DFT results

1. trigonal ordered KSn0.5Ge0.5Sb (P3m1), superlattice period 1 + 1: GGA-PBEsol ΔE_f -0.28 eV per atom
2. Ga2NP (Pmn21): GGA-PBEsol a-axis length 3.481 Å, unit-cell parameter b 6.156 Å, unit cell dimension c 5.697 Å, density ρ 5.017 g/cc, nearest-neighbor distance averaged over all atoms 2.055 Å, avg. distance from P to its 4 NNs 2.296 Å
3. monoclinic NiCoPd2Ge2Si2 (Pm), superlattice period 1 + 1: GGA-PBE (remark: doubtful: it includes the strain energy of another functional's geometry) ΔE_f -0.37 eV per atom
4. HfSTe, sheet, two layers, turned 180°, Te over Te: optB86b-vdW work function φ 4.94 eV